PET-MAD-S 1.6 (machine-learned potential) predicts that GaNbO4 (C2/m) (+4.5% biaxial strain in the (010) plane) has a lowest zone-center optical phonon frequency (negative if imaginary) of 102.8 cm⁻¹.